LDA gives a (101̄0) slab of NiWP₂ (space group P6₃/mmc) (film 11.5 angstroms in thickness) a DOS near EF (about ±0.2 eV) of 0.442 states/eV per atom.
PBEsol gives a (110) slab of HfTiMoCu (space group P4mm) (film 4.6 angstroms in thickness) a DOS near EF (about ±0.2 eV) of 1.000 states/eV per atom.
r²SCAN+D3(BJ) predicts that an arsenic atom occupying a selenium lattice site (6-fold site) in scandium(III) selenide (Sc₂Se₃) (space group R3̄m) (1-in-21 replacement) has a substitution energy E_sub of 2.0 eV.
r2SCAN predicts that a gallium atom occupying an aluminum lattice site in A15 triniobium aluminide (dopant: Ga, 12.5%) (remark: doubtful: the cells may differ in a second way, such as a distortion that only some of them made, so their differences needn't come from the stated change) has a ⟨dNN⟩ (dopant site, 12-fold coordination) of 2.900 angstrom.
r2SCAN gives the neutral cadmium vacancy (site 2 of 3) in Cd₃Hg₃S₅Se (space group P1) (36 atoms/cell) a theoretical largest spacing between adjacent energy levels near the Fermi level of 0.653 eV and a theoretical energy separation between the highest filled and lowest empty states of 0.000 eV.
LDA predicts that a nickel atom occupying a vanadium lattice site in zircon-type yttrium orthovanadate (1-in-8 replacement) has a total spin moment ms of the cell of 5 μ_B and a largest atomic spin magnetic moment of 1.940 μ_B.
WC predicts that a (100) slab of NaLi₂CrO₄ (space group I4̄2m) (film 7.5 angstroms in thickness) (remark: doubtful: it includes the strain energy of another functional's geometry) has an E_surf of 0.8 J/m^2.
HSE06 predicts that ZnGa2SeTe3 (space group P1) has an effective mass of electrons of 0.21 m_e.